Calculated properties

perovskite-phase SrZrO₃ with 1 yttrium and 1 tantalum co-substituted for zirconium in every 8 formula units, lowest-energy configuration found, zero stress, space group P1̄, pseudocubic axes with a ≤ b ≤ c / DFT (LDA) (remark: the same calculation in PBEsol on the r2SCAN+rVV10 structure missed its lab check) / optical permittivity along a: 4.60 / optical permittivity along b: 4.63 / optical permittivity along c: 4.64
perovskite-phase CaTiO₃ with 1 zinc and 2 tantalum co-substituted for titanium in every 8 formula units, lowest-energy configuration found, zero stress, space group P1, pseudocubic axes with a ≤ b ≤ c / DFT (LDA) (remark: the same calculation in PBEsol on the r2SCAN+rVV10 structure missed its lab check) / optical permittivity along a: 5.70 / optical permittivity along b: 5.71 / optical permittivity along c: 5.58
8-formula-unit BaTiO₃ perovskite supercell with 1 Y substituted for Ba and 1 Al for Ti, unstressed Cm phase, single quasi-random configuration, pseudocubic frame with a ≤ b ≤ c / DFT (LDA) (remark: the same calculation in PBEsol on the r2SCAN+rVV10 structure missed its lab check) / optical permittivity along a: 6.14 / optical permittivity along b: 6.14 / optical permittivity along c: 5.85
rutile TiO2 with 1 Zn for Ti and 1 interstitial Zn in 8 formula units, lowest arrangement found, stress-free, space group P1, the ideal rutile cell's axes a ≤ b / PBEsol on r2SCAN+rVV10 geometries (remark: this method missed its lab check; functionals give different forms of the rutile cell) / optical permittivity along a: 6.60 / optical permittivity along b: 6.62 / optical permittivity along c: 7.54
Sr- and O-deficient SrZrO₃ perovskite (1 V_Sr and 1 V_O in 8 formula units), unstressed, most stable arrangement identified, Pm space group, pseudo-cubic notation with a ≤ b ≤ c / DFT-PBEsol (remark: the same calculation in PBEsol on the r2SCAN+rVV10 structure missed its lab check) / optical permittivity along a: 4.53 / optical permittivity along b: 4.57 / optical permittivity along c: 4.40
perovskite KTaO₃:Na (4 Na_K per 8 f.u.), one quasi-random cell, stress-free, space group Pmmm, pseudocubic axes a ≤ b ≤ c / DFT-PBEsol (remark: the same calculation in PBEsol on the r2SCAN+rVV10 structure missed its lab check; functionals give different space groups) / optical permittivity along a: 5.34 / optical permittivity along b: 5.34 / optical permittivity along c: 5.34
Ruddlesden-Popper Sr5Ti4O13 with 1 Sn for Ti in 2 formula units, stress-free, space group P1, the ideal Ruddlesden-Popper cell's axes a ≤ b / DFT-PBEsol (remark: the same calculation in PBEsol on the r2SCAN+rVV10 structure missed its lab check) / optical permittivity along a: 5.55 / optical permittivity along b: 5.55 / optical permittivity along c: 5.39